{"compound": "F⁺ + Ni + 2e⁻ channel in the electron ionization of gas-phase NiF", "method": "r2SCAN-D4//ωB97X-D3(BJ)", "remark": "not checked against measurements; an electronic state is unsure", "thermodynamic threshold (T = 0 K) [eV]": 21.91}